Calculated properties

Ba4ZrAs4 (P-43n)
functional: r²SCAN+rVV10
volume: 35.1 Å³/atom

HfZnN₂ (P3m1)
functional: evGW0 from r²SCAN
least direct gap by evGW0: 3.84 eV